| compound | space group | system | method | formation enthalpy [eV atom⁻¹] | measured |
|---|---|---|---|---|---|
| wurtz-stannite Li2CdGeS4 | - | - | r2SCAN meta-GGA | -1.00 | - |
| Be3Al2P4 | I-42m | - | r2SCAN meta-GGA | -0.45 | - |
| CaCu2SiS4 | Pc | - | r2SCAN meta-GGA | -0.96 | - |
| K5AuAs2 | P6_3/mmc | - | DFT (PBE) | -0.45 | - |
| NiMnF4 | P2/c | - | r²SCAN+U | -2.63 | - |
| Na2TaSbO6 | R-3 | - | HSE06 hybrid DFT | -2.16 | - |
| CuAu7 | C2/m | - | r2SCAN meta-GGA | 0.03 | - |
| Cu2TiCl6 | R-3 | - | HSE06 hybrid DFT | -1.21 | - |
| RbNa2PtAu | I4mm | - | r2SCAN meta-GGA | -0.17 | - |
| Cs2S2O6 | P6_3mc | - | DFT (PBE) | -1.65 | - |
| Ni4O5 | C2/m | - | r²SCAN+U | -1.01 | - |
| CoNi | Pnma | - | DFT (PBE) | -0.01 | - |
| BeIn2S4 | I-42m | - | r2SCAN meta-GGA | -0.88 | - |
| NiMnS4 | P2_1/c | - | r2SCAN meta-GGA | -0.55 | - |
| CuAl | P2_13 | - | r2SCAN meta-GGA | -0.17 | CuAl (η2, C2/m): formation enthalpy = -39.9 kJ/mol, or -0.207 eV/atom |
| TlTaO3 | R3m | - | r2SCAN meta-GGA | -2.48 | - |
| Rb2LiRhBr6 | Pnnm | - | r²SCAN+rVV10 | -1.40 | - |
| Th2RhSi3 | Fmmm | - | r2SCAN meta-GGA | -1.00 | - |
| K2SnAs2 | Ibam | - | r²SCAN+rVV10 | -0.53 | - |
| Cs2GeBr6 | Fm-3m | - | DFT (PBE) | -1.14 | - |
| Ba3Lu2Hf3O12 | P2_1/m | no spin | HSE06 hybrid DFT | -3.42 | - |
| Sr2Pb | Pnma | - | r²SCAN+rVV10 | -0.72 | - |
| CaAu3Si2 | P6/mmm | - | r2SCAN meta-GGA | -0.25 | - |
| RbTlBr3 | C2/m | - | r²SCAN+rVV10 | -1.15 | - |